First-principles data

γ-titanium aluminide (P4/mmm)
functional: rSCAN
DOS within ~0.2 eV of E$_{F}$: 0.791 states/eV per atom
average Fermi velocity: 4.092 10⁵ m/s

CdSnSeTe (R-3m), on the lattice of PbSnSeTe
functional: AM05+U+SOC
DOS within ~0.2 eV of E$_{F}$: 0.125 states/eV per atom